First-principles data

transition-state theory on r2SCAN+rVV10 run on a single In adatom on Ta(110) (remark: this method missed its lab check on barriers) finished: Γ_hop per path in the easiest direction at 25 °C = 7.5e+09 s⁻¹, Γ_hop per path in the easiest direction at 100 °C = 2.3e+10 s⁻¹, Γ_hop per path in the easiest direction at 250 °C = 7.8e+10 s⁻¹